DFT results

NaCa3RuO6 [R-3c]
functional: HSE06 with independent particles
HSE06 Abbe number: 7.7
electronic dielectric constant ε_∞ (HSE06, IPA): 4.39
linear absorption coefficient at a wavelength of 193 nm from HSE06 hybrid-functional bands: 47.42 per μm

Rb2NaCrCl6 [Fm-3m]
functional: HSE06 with independent particles
HSE06 Abbe number: 28.4
electronic dielectric constant ε_∞ (HSE06, IPA): 2.89
linear absorption coefficient at a wavelength of 193 nm from HSE06 hybrid-functional bands: 57.49 per μm

KGdS2 [R-3m]
functional: HSE06 with independent particles
HSE06 Abbe number: 16.2
electronic dielectric constant ε_∞ (HSE06, IPA): 4.54
linear absorption coefficient at a wavelength of 193 nm from HSE06 hybrid-functional bands: 60.77 per μm

CuV2O6 [P-1]
functional: HSE06 with independent particles
HSE06 Abbe number: 19.4
electronic dielectric constant ε_∞ (HSE06, IPA): 4.24
linear absorption coefficient at a wavelength of 193 nm from HSE06 hybrid-functional bands: 65.61 per μm

SrSmFeO4 [I4mm]
functional: HSE06 with independent particles
HSE06 Abbe number: 25.3
electronic dielectric constant ε_∞ (HSE06, IPA): 4.18
linear absorption coefficient at a wavelength of 193 nm from HSE06 hybrid-functional bands: 50.96 per μm

Rb3MnF7 [P4/mbm]
functional: HSE06 with independent particles
HSE06 Abbe number: 49.4
electronic dielectric constant ε_∞ (HSE06, IPA): 2.24
linear absorption coefficient at a wavelength of 193 nm from HSE06 hybrid-functional bands: 10.68 per μm

Rb2MnF5 [P4/mmm]
functional: HSE06 with independent particles
HSE06 Abbe number: 62.9
electronic dielectric constant ε_∞ (HSE06, IPA): 2.05
linear absorption coefficient at a wavelength of 193 nm from HSE06 hybrid-functional bands: 1.48 per μm

Ti2Sn3O10 [Cmm2]
functional: HSE06 with independent particles
HSE06 Abbe number: 25.9
electronic dielectric constant ε_∞ (HSE06, IPA): 4.28
linear absorption coefficient at a wavelength of 193 nm from HSE06 hybrid-functional bands: 53.25 per μm

PbGa2O4 [Ama2]
functional: HSE06 with independent particles
HSE06 Abbe number: 28.2
electronic dielectric constant ε_∞ (HSE06, IPA): 3.56
linear absorption coefficient at a wavelength of 193 nm from HSE06 hybrid-functional bands: 55.72 per μm

SrMn2F6 [P-31m]
functional: HSE06 with independent particles
HSE06 Abbe number: 85.3
electronic dielectric constant ε_∞ (HSE06, IPA): 2.06
linear absorption coefficient at a wavelength of 193 nm from HSE06 hybrid-functional bands: 1.11 per μm

monoclinic ScOF [P21/c]
functional: HSE06 with independent particles
HSE06 Abbe number: 51.0
electronic dielectric constant ε_∞ (HSE06, IPA): 3.15
linear absorption coefficient at a wavelength of 193 nm from HSE06 hybrid-functional bands: 0 per μm

K3MoF6 [Fm-3m]
functional: HSE06 with independent particles
HSE06 Abbe number: 83.5
electronic dielectric constant ε_∞ (HSE06, IPA): 2.03
linear absorption coefficient at a wavelength of 193 nm from HSE06 hybrid-functional bands: 0.0431 per μm

kesterite copper zinc silicon sulfide [I-4]
functional: HSE06 with independent particles
HSE06 Abbe number: 15.5
electronic dielectric constant ε_∞ (HSE06, IPA): 5.86
linear absorption coefficient at a wavelength of 248 nm from HSE06 hybrid-functional bands: 48.62 per μm

TiSn7O16 [Immm]
functional: HSE06 with independent particles
HSE06 Abbe number: 31.5
electronic dielectric constant ε_∞ (HSE06, IPA): 3.82
linear absorption coefficient at a wavelength of 193 nm from HSE06 hybrid-functional bands: 32.39 per μm

RbCuO2 [Cmcm]
functional: HSE06 with independent particles
HSE06 Abbe number: 9.6
electronic dielectric constant ε_∞ (HSE06, IPA): 3.44

SnGe2O6 [C2/c]
functional: HSE06 with independent particles
HSE06 Abbe number: 42.8
electronic dielectric constant ε_∞ (HSE06, IPA): 3.00
linear absorption coefficient at a wavelength of 193 nm from HSE06 hybrid-functional bands: 16.13 per μm

InCr(BO3)2 [R-3]
functional: HSE06 with independent particles
HSE06 Abbe number: 45.1
electronic dielectric constant ε_∞ (HSE06, IPA): 3.43
linear absorption coefficient at a wavelength of 193 nm from HSE06 hybrid-functional bands: 17.71 per μm

Nd3GaO6 [Cmc21]
functional: HSE06 with independent particles
HSE06 Abbe number: 43.7
electronic dielectric constant ε_∞ (HSE06, IPA): 3.64

Rb2MnF6 [P63mc]
functional: HSE06 with independent particles
HSE06 Abbe number: 45.3
electronic dielectric constant ε_∞ (HSE06, IPA): 2.26